Calculations on IrRu$_4$Y$_2$B$_4$ (space group Fmmm) with DFT (r2SCAN) yield a reflectivity for light of wavelength 450 nm of 44 %, a reflectivity for light of wavelength 550 nm of 42 %, a reflectivity for light of wavelength 633 nm of 45 % and a reflectivity for light of wavelength 650 nm of 46 %.

With DFT (r2SCAN), we obtain for IrMoNb$_2$ (space group P4/mmm) a reflectivity for light of wavelength 450 nm of 58 %, a reflectivity for light of wavelength 550 nm of 63 %, a reflectivity for light of wavelength 633 nm of 69 % and a reflectivity for light of wavelength 650 nm of 69 %.

With DFT (r2SCAN), we obtain for Cu$_2$RhFe (space group I$\bar{4}$m2) a reflectivity for light of wavelength 450 nm of 64 %, a reflectivity for light of wavelength 550 nm of 58 %, a reflectivity for light of wavelength 633 nm of 60 % and a reflectivity for light of wavelength 650 nm of 61 %.

Calculations on ScZrRhIr (space group F-43m) with DFT (r2SCAN) yield a reflectivity for light of wavelength 450 nm of 34 %, a reflectivity for light of wavelength 550 nm of 40 %, a reflectivity for light of wavelength 633 nm of 48 % and a reflectivity for light of wavelength 650 nm of 51 %.

With DFT (r2SCAN), we obtain for NiFe (space group C2/m) a reflectivity for light of wavelength 450 nm of 59 %, a reflectivity for light of wavelength 550 nm of 61 %, a reflectivity for light of wavelength 633 nm of 61 % and a reflectivity for light of wavelength 650 nm of 61 %.

With DFT (r2SCAN), we obtain for Y$_2$SiP (space group Cmcm) a reflectivity for light of wavelength 450 nm of 39 %, a reflectivity for light of wavelength 550 nm of 36 %, a reflectivity for light of wavelength 633 nm of 38 % and a reflectivity for light of wavelength 650 nm of 39 %.

Calculations on Zn$_4$CuLa$_2$Si$_3$ (space group P$\bar{4}$m2) with DFT (r2SCAN) yield a reflectivity for light of wavelength 450 nm of 53 %, a reflectivity for light of wavelength 550 nm of 53 %, a reflectivity for light of wavelength 633 nm of 54 % and a reflectivity for light of wavelength 650 nm of 54 %.

Calculations on orthorhombic CrRuO4 (space group Cmmm) with r2SCAN+U yield a reflectivity for light of wavelength 450 nm of 21 %, a reflectivity for light of wavelength 550 nm of 24 %, a reflectivity for light of wavelength 633 nm of 25 % and a reflectivity for light of wavelength 650 nm of 27 %.

Calculations on Ag5SeF4 (space group I4/m) with DFT (r2SCAN) yield a reflectivity for light of wavelength 450 nm of 13 %, a reflectivity for light of wavelength 550 nm of 13 %, a reflectivity for light of wavelength 633 nm of 14 % and a reflectivity for light of wavelength 650 nm of 14 %.

With DFT (r2SCAN), we obtain for Co$_2$LaGe (space group P6$_3$/mmc) a reflectivity for light of wavelength 450 nm of 44 %, a reflectivity for light of wavelength 550 nm of 51 %, a reflectivity for light of wavelength 633 nm of 57 % and a reflectivity for light of wavelength 650 nm of 57 %.

Calculations on InZn$_4$La$_2$Si$_3$ (space group P$\bar{4}$m2) with DFT (r2SCAN) yield a reflectivity for light of wavelength 450 nm of 56 %, a reflectivity for light of wavelength 550 nm of 56 %, a reflectivity for light of wavelength 633 nm of 57 % and a reflectivity for light of wavelength 650 nm of 57 %.

Calculations on Ga$_2$RhBa$_2$ (space group C2/m) with DFT (r2SCAN) yield a reflectivity for light of wavelength 450 nm of 51 %, a reflectivity for light of wavelength 550 nm of 51 %, a reflectivity for light of wavelength 633 nm of 55 % and a reflectivity for light of wavelength 650 nm of 55 %.

With DFT (r2SCAN), we obtain for GaNi$_4$Ge$_3$ (space group Cm) a reflectivity for light of wavelength 450 nm of 44 %, a reflectivity for light of wavelength 550 nm of 51 %, a reflectivity for light of wavelength 633 nm of 54 % and a reflectivity for light of wavelength 650 nm of 54 %.

Calculations on Al$_{12}$Zn$_7$Ag (space group R$\bar{3}$) with DFT (r2SCAN) yield a reflectivity for light of wavelength 450 nm of 90 %, a reflectivity for light of wavelength 550 nm of 91 %, a reflectivity for light of wavelength 633 nm of 91 % and a reflectivity for light of wavelength 650 nm of 91 %.

With r2SCAN+rVV10, we obtain for ZrP$_2$Se (space group Pm) a reflectivity for light of wavelength 450 nm of 39 %, a reflectivity for light of wavelength 550 nm of 42 %, a reflectivity for light of wavelength 633 nm of 39 % and a reflectivity for light of wavelength 650 nm of 39 %.

Calculations on SrAg10In2 (space group Fmmm) with DFT (r2SCAN) yield a reflectivity for light of wavelength 450 nm of 76 %, a reflectivity for light of wavelength 550 nm of 81 %, a reflectivity for light of wavelength 633 nm of 82 % and a reflectivity for light of wavelength 650 nm of 82 %.

With DFT (r2SCAN), we obtain for ZnPt$_3$Ca$_2$Si$_4$ (space group P$\bar{4}$m2) a reflectivity for light of wavelength 450 nm of 42 %, a reflectivity for light of wavelength 550 nm of 56 %, a reflectivity for light of wavelength 633 nm of 64 % and a reflectivity for light of wavelength 650 nm of 64 %.

With DFT (r2SCAN), we obtain for Ga$_2$Zn$_4$Mg$_3$ (space group C2/m) a reflectivity for light of wavelength 450 nm of 79 %, a reflectivity for light of wavelength 550 nm of 76 %, a reflectivity for light of wavelength 633 nm of 72 % and a reflectivity for light of wavelength 650 nm of 71 %.

Calculations on Ag$_4$NiY$_5$ (space group P4/mmm) with DFT (r2SCAN) yield a reflectivity for light of wavelength 450 nm of 35 %, a reflectivity for light of wavelength 550 nm of 40 %, a reflectivity for light of wavelength 633 nm of 50 % and a reflectivity for light of wavelength 650 nm of 51 %.

Calculations on ZnRhMg (space group Imma) with DFT (r2SCAN) yield a reflectivity for light of wavelength 450 nm of 45 %, a reflectivity for light of wavelength 550 nm of 50 %, a reflectivity for light of wavelength 633 nm of 57 % and a reflectivity for light of wavelength 650 nm of 58 %.

With DFT (r2SCAN), we obtain for Au$_5$PdMg$_2$ (space group Pbam) a reflectivity for light of wavelength 450 nm of 54 %, a reflectivity for light of wavelength 550 nm of 57 %, a reflectivity for light of wavelength 633 nm of 69 % and a reflectivity for light of wavelength 650 nm of 71 %.

Calculations on BaMnGe (space group P4/nmm) with DFT (r2SCAN) yield a reflectivity for light of wavelength 450 nm of 42 %, a reflectivity for light of wavelength 550 nm of 47 %, a reflectivity for light of wavelength 633 nm of 44 % and a reflectivity for light of wavelength 650 nm of 43 %.

Calculations on GaHf$_6$As$_2$ (space group P$\bar{6}$2m) with DFT (r2SCAN) yield a reflectivity for light of wavelength 450 nm of 48 %, a reflectivity for light of wavelength 550 nm of 58 %, a reflectivity for light of wavelength 633 nm of 61 % and a reflectivity for light of wavelength 650 nm of 61 %.

Calculations on Au2CuIn (space group I-4m2) with DFT (r2SCAN) yield a reflectivity for light of wavelength 450 nm of 64 %, a reflectivity for light of wavelength 550 nm of 70 %, a reflectivity for light of wavelength 633 nm of 74 % and a reflectivity for light of wavelength 650 nm of 75 %.

With DFT (r2SCAN), we obtain for InBa (space group I4/mmm) a reflectivity for light of wavelength 450 nm of 44 %, a reflectivity for light of wavelength 550 nm of 45 %, a reflectivity for light of wavelength 633 nm of 55 % and a reflectivity for light of wavelength 650 nm of 56 %.

Calculations on CuFe$_4$Ta (space group F$\bar{4}$3m) with DFT (r2SCAN) yield a reflectivity for light of wavelength 450 nm of 51 %, a reflectivity for light of wavelength 550 nm of 62 %, a reflectivity for light of wavelength 633 nm of 58 % and a reflectivity for light of wavelength 650 nm of 58 %.

Calculations on Rh$_3$Hf$_2$Sc (space group P4/mmm) with DFT (r2SCAN) yield a reflectivity for light of wavelength 450 nm of 31 %, a reflectivity for light of wavelength 550 nm of 36 %, a reflectivity for light of wavelength 633 nm of 52 % and a reflectivity for light of wavelength 650 nm of 54 %.

Calculations on Ca5Pb3 (space group P63/mcm) with DFT (r2SCAN) yield a reflectivity for light of wavelength 450 nm of 48 %, a reflectivity for light of wavelength 550 nm of 46 %, a reflectivity for light of wavelength 633 nm of 46 % and a reflectivity for light of wavelength 650 nm of 46 %.

With DFT (r2SCAN), we obtain for Cu$_4$PdHf (space group F$\bar{4}$3m) a reflectivity for light of wavelength 450 nm of 53 %, a reflectivity for light of wavelength 550 nm of 57 %, a reflectivity for light of wavelength 633 nm of 52 % and a reflectivity for light of wavelength 650 nm of 47 %.

With DFT (r2SCAN), we obtain for Au$_8$Ag$_2$Y (space group C2/m) a reflectivity for light of wavelength 450 nm of 47 %, a reflectivity for light of wavelength 550 nm of 67 %, a reflectivity for light of wavelength 633 nm of 72 % and a reflectivity for light of wavelength 650 nm of 73 %.

With DFT (r2SCAN), we obtain for La$_3$Si$_5$ (space group Cmcm) a reflectivity for light of wavelength 450 nm of 47 %, a reflectivity for light of wavelength 550 nm of 46 %, a reflectivity for light of wavelength 633 nm of 46 % and a reflectivity for light of wavelength 650 nm of 46 %.

Calculations on OsTh$_2$I$_2$ (space group R$\bar{3}$m) with r2SCAN+rVV10 yield a reflectivity for light of wavelength 450 nm of 38 %, a reflectivity for light of wavelength 550 nm of 36 %, a reflectivity for light of wavelength 633 nm of 33 % and a reflectivity for light of wavelength 650 nm of 31 %.